Computed values

Pb2PtF8 [C2/m]; DFT-r2SCAN; volume: 16.2 Å^3/atom
InSAt [P2_1/c, No. 14]; r2SCAN+rVV10; volume: 34.0 Å^3/atom
Fe4Rh5Ir4 [I4/m]; DFT-r2SCAN; volume: 13.5 Å^3/atom
IrPdGe2 [P2_1/m, No. 11]; DFT-r2SCAN; volume: 15.9 Å^3/atom